B3LYP-D4/C-PCM run on first transition state in the aqueous cleavage of the Sn-O bond of Sn(CH3)(OH)2-OSn(OH)2CH3 (a cluster model of a tin-oxo resist) by H3PO4, 3 further explicit waters, etchant at 1 mol/L, a path on which the metal first binds the new group; at this point: Sn-O forms finished: r(Sn–O_leaving) = 2.139 Å, imaginary-mode frequency ν_i (magnitude) = 35 cm⁻¹, Sn-O distance (forming bond) = 3.040 Å, angle between the incoming and leaving groups at the reaction center = 58 degrees
B3LYP-D4/C-PCM run on first transition state in the aqueous cleavage of the Sn-O bond of Sn(OH)3-OSn(OH)3 (a cluster model of SnO2) by oxalic acid, 3 further explicit waters, etchant at 1 mol/L, a path on which the metal first binds the new group; at this point: Sn-O forms finished: r(Sn–O_leaving) = 2.114 Å, imaginary-mode frequency ν_i (magnitude) = 34 cm⁻¹, Sn-O distance (forming bond) = 3.191 Å, angle between the incoming and leaving groups at the reaction center = 69 degrees